{"formula": "AgAuCl₃Cs", "sg": "Ama2", "case": "(001) in-plane biaxial strain of +3.6%, no out-of-plane cell relaxation", "xc": "MACE-MPA-0 (machine-learned potential)", "strain-induced change in total energy [meV/atom]": 4.636, "average in-plane stress (σxx + σyy)/2 (tensile > 0) [GPa]": 0.523}
{"formula": "HfO₄Zr", "sg": "P4̄m2", "xc": "AM05", "atomic volume [Å³ per atom]": 11.1}
{"formula": "Ge₃N₈Si₃", "sg": "R3̄m", "case": "(0001) in-plane biaxial strain of +1.5%, no out-of-plane cell relaxation", "xc": "HSE06@PBE", "computed Eg^dir [eV]": 2.734}
{"formula": "Cu₄Ru", "sg": "R3̄m", "xc": "AM05", "electronic density of states near the Fermi level (within about 0.2 eV) [states/eV per atom]": 0.676}